{"formula": "an O vacancy with added H near the interface of amorphous SiO2 on amorphous InGaZnO4 (model 2)", "case": "1.7 Å into the amorphous SiO2 from interface 1", "xc": "DFT-r2SCAN", "remark": "one site in one model; includes a wider rearrangement of the stack; the passivant doesn't stay bonded at the defect; an unsure charge correction; not checked against measurements", "hydrogen binding energy with respect to interstitial H 5.0 Å into amorphous SiO₂ (positive = bound), Fermi level at the valence-band maximum of amorphous InGaZnO₄ [eV]": 1.64}